{"compound": "2H-stacked WSe2 (P63/mmc) in which tellurium substitutes for 2.08% of the selenium atoms (impurity density 6.7×10²⁰ cm⁻³)", "system": "layered bulk crystal, periodic neutral dopants, pristine r2SCAN+rVV10 cell, no SOC", "method": "r2SCAN on r2SCAN+rVV10 geometries", "remark": "not checked against measurements", "energy of the conduction-band valley on the K→H line at 0.25 of its length relative to the CB minimum, undoped host [eV]": 0.255, "doping-induced change in the energy of the electron valley at 0.25 along the K→H line above the conduction band edge [eV]": 0.026, "depth of the valence valley at K below the valence band edge in the undoped host [eV]": 0.225, "Δ(E_VBM − E_K) of the valence valley at K on doping [eV]": -0.010}